[r2SCAN+rVV10] bare C54-TiSi2(001), Cl atom (bonded to Ti of the surface; one of 2 alike) of reacted SiCl2 (split into Si (on Si and Ti) and 2 × Cl (on Ti)), coverage 0.64 per nm² (remark: the thin slab distorts; the surface is metastable, as it has a lower form; other products may be lower): adsorbate–substrate bond distance d(Cl–Ti) = 2.26 Å, vertical distance above the highest heavy atom of the adsorbate-free surface = 2.4 Å
[HSE06 ΔSCF on r2SCAN+rVV10 geometries] hydroxylated wurtzite ZnO(0001) (5.6 bridging OH/nm²), C atom (in C7H19N2Sn; bonded to H, 2 C and Sn) of the adsorbed product of the step O-H* + Sn(iPr)(NMe2)3 → O-Sn(iPr)(NMe2)2* + HNMe2, θ = 0.92 nm⁻² (remark: its lab check passed, but had no case like this; the slab has an unscreened polarization field; the slab's own field lowers the top's lines by roughly 0.2 eV against the substrate's; the product may have lower forms): C 1s core-level binding energy (CLBE, from the surface's pre-adsorption vacuum level, aligned to one measured peak) = 288.25 eV
[r2SCAN+rVV10] tetragonal AlGaSb2 [P-4m2, tetragonal], C replacing Ga, alloy with an ordered atomic arrangement (remark: this charge state isn't settled): carbon Bader net charge at a total defect charge of +1 = -1.11 e
[r2SCAN on r2SCAN+rVV10 geometries] clean (10-10)-oriented AlN surface, surface Al atom (bonded to 3 N, and to N of the adsorbate; 0.1 Å above the adsorbate-free surface's top heavy atom; one of 2 alike) beside intact adsorbed Hf(NMe2)4, θ = 0.59 nm⁻² (remark: partly dissociated, with a bond stretched by over 18%): initial-state Bader charge of Al (no core hole) = 2.40 e, Bader charge on Al in the core-hole state, including the charge of the hole = 2.67 e, initial-state Al 2p3/2 CLS range over like atoms (max − min) = 0.11 eV
[RPBE//rev-vdW-DF2] decomposition of adsorbed acetylacetonate into CH3C(O)CHC(CH2)O* and H* on Al-terminated Ni2Al3(10-11), acac: acetylacetonate: reaction barrier measured from the adsorbed reactant = 0.92 eV
[r2SCAN+rVV10] short-circuited Rh(001)/KNbO3(001)/Rh(001) capacitor with a tetragonal P4mm film, 16 cation planes, NbO2-terminated bottom and KO-terminated top, fcc Rh electrodes strained to the film, abrupt single-domain model, P up after spontaneous switching from P down, planes numbered from the bottom interface (remark: not checked against measurements): cation ⟨q_Bader⟩ in cation layer 1 = 2.57 e, cation ⟨q_Bader⟩ in cation layer 2 = 0.83 e, cation ⟨q_Bader⟩ in cation layer 3 = 2.84 e, cation ⟨q_Bader⟩ in cation layer 4 = 0.83 e, cation ⟨q_Bader⟩ in cation layer 5 = 2.85 e, cation ⟨q_Bader⟩ in cation layer 6 = 0.83 e
[optB88-vdW//rev-vdW-DF2] the reaction Al(CH3CH(CH2)CH3)2(EtCp)* → Al(CH3CH(CH2)CH3)2* + (EtCp)* on Al-terminated NiAl(100) (remark: the same calculation in rev-vdW-DF2 missed its lab check; the path may not begin at the reactant's pose; further bonds break past the saddle): apparent activation barrier, referenced to the gas-phase reactant = -2.43 eV
[r2SCAN] amorphous gallium zinc oxide with an atomic Ga:Zn ratio of 5:1, Ga atom (bonded to 4 O; 3.44 Å from the defect) at an O vacancy (charge +2; the missing O was bonded to 3 Ga; nearest metals Ga at 1.6 Å, Ga at 2.2 Å, Ga at 2.6 Å, Ga at 3.3 Å and Ga at 3.4 Å) (remark: not checked against measurements; a learned potential made the glass; includes a lasting rearrangement of the glass; without the cell's charged background, about 0.2 eV higher per unit of positive charge; with the core hole its sign may differ): initial-state ΔBE(Ga 1s) vs. the Ga mean in the defect-free film = -0.27 eV, Ga 1s binding energy shift in the initial-state approximation, relative to the same atom without the defect = 0.01 eV